crystal, space group, system, method, remark, result
the gas-phase dissociative ionization e⁻ + SiHBr2 → SiBr2⁺ + H + 2 e⁻, -, -, B2GP-PLYP-D3(BJ)//ωB97X-D3(BJ), not checked against measurements, 0 K thermochemical threshold energy 11.15 eV
amorphous In-Zn-O with In:Zn = 1:5, -, "O atom (bonded to 1 In and 3 Zn; 3.18 Å from the defect) at interstitial H (charge -1; as a hydroxyl; nearest metals Zn at 2.3 Å, Zn at 2.3 Å, In at 2.5 Å, Zn at 2.6 Å and Zn at 2.6 Å)", r²SCAN, "not checked against measurements; a learned potential made the glass; it may ionize in a larger cell; metals trap two of the electrons, and in HSE06 such forms are almost never as stable as charge +1; includes a lasting rearrangement of the glass; without the cell's charged background, about 0.2 eV higher per unit of positive charge; with the core hole its sign may differ", "O 1s BE shift (initial state only) vs. mean O BE of the defect-free film -0.21 eV; initial-state contribution to the O 1s binding energy shift, referenced to the same atom with no defect present 0.04 eV"
O⁻ formation from gas-phase PdO(OH)⁻ by neutral loss of Pd(OH), -, -, ωB97M-V//ωB97X-D3(BJ), "not checked against measurements; unsure, as CCSD(T) disagrees", ΔE_diss(0 K) 3.73 eV
O/W(110) with 21.2 O atoms nm⁻² adsorbed on the originally clean surface, -, "reaction O(g) → O(surface), 0.85 nm² supercell", RPBE//r2SCAN+rVV10, "r2SCAN+rVV10 missed its lab check; a rebuilt layer, which a real surface needn't reach; this coverage is unstable against its neighbours, or a lower structure was missed", ΔE_r averaged over coverage from 0 to this value -5.90 eV
gaseous CuI, -, -, ωB97M-V//PBE0-D3(BJ), -, spin multiplicity of the ground state 1
amorphous In-Ga-Zn oxide (In:Ga:Zn = 1:1:4), -, "Zn atom (bonded to 3 O; to 4 O without the defect; 2.36 Å from the defect) at an O vacancy holding one H (charge -1; as H on metal; the missing O was bonded to 1 Ga and 3 Zn; nearest metals Ga at 1.7 Å, Zn at 2.0 Å, Zn at 2.5 Å, Zn at 2.6 Å and Zn at 3.3 Å)", r²SCAN, "such values missed their lab check; a learned potential made the glass; it may ionize in a larger cell; metals trap two of the electrons, and in HSE06 such forms are almost never as stable as charge +1; includes a lasting rearrangement of the glass", ⁶⁷Zn NQCC (C_Q) 37.4 MHz; EFG asymmetry parameter η 0.60
orthorhombic titanium disilicide (TiSi2), "Fddd, no. 70", "H_{i} migration, no tunneling, with a the shortest axis and c the longest, in the slowest direction, along [100]", r2SCAN + harmonic transition-state theory, not checked against measurements, common logarithm of the diffusion constant in m² s⁻¹ at 100 °C -12.2; common logarithm of the diffusion constant in m² s⁻¹ at 400 °C -9.7; common logarithm of the diffusion constant in m² s⁻¹ at 800 °C -8.6; apparent activation energy of the diffusion coefficient at 400 °C 0.41 eV; base-10 logarithm of the Arrhenius prefactor for diffusion in m²/s at 400 °C -6.6
orthorhombic Cu2SnTe3, "Imm2, no. 44", "r²SCAN geometry, a < c < b setting", r2SCAN+SOC, "without dispersion, so weakly bound layers or chains may lie too far apart; its Fermi surface is small, so slight doping could change this greatly; it has a gap, or nearly one, in some functional, so may be no metal", ⟨v_F⟩ 3.92 ×10⁵ m/s
the gas-phase dissociative electron attachment e⁻ + AuCl(N2) → AuCl⁻ + N2, -, -, ωB97M-V//ωB97X-D3(BJ), not checked against measurements, 0 K thermochemical threshold energy -0.92 eV
pristine Ru(0001), -, "S atom (in C6H13S; bonded to C, and to 3 Ru of the surface) of reacted HexSH (split into C6H13S (on Ru) and H (on Ru)), surface coverage 0.99 nm⁻²", RPBE ΔSCF on r2SCAN+rVV10 geometries, "its lab check passed, but had no case like this; other products may be lower", S 2p3/2 core-level binding energy relative to E_F (calibrated against one experimental peak) 162.79 eV
cubic calcium difluoride, -, vanadium replacing calcium, r2SCAN with HSE06 band edges, less sure for a partly filled d or f shell; the host's gap may be too narrow; this method missed its lab check, trap level E_t − E_v (2+/+) 2.23 eV; trap depth E_c − E_t (2+/+) 7.22 eV; trap level E_t − E_v (+/0) 5.63 eV; donor ionization energy (+/0) 3.81 eV; acceptor ionization energy (0/−) 8.64 eV; trap depth E_c − E_t (0/−) 0.81 eV
interstitial N at the coincidence interface of B20 CoSi(001) with Ta-terminated WC-type TaN(0001), -, "solute coverage 1 atom per 1.54 nm², 8:21 coincidence cell, 0° rotation, TaN strained -0.5% and -1.5%", PBEsol, "not checked against measurements; an idealized interface, with no sites tried inside the TaN; the interface was relaxed in a higher electronic state", energy of the solute at its most stable segregation site minus that at an interstitial site in bulk CoSi -3.85 eV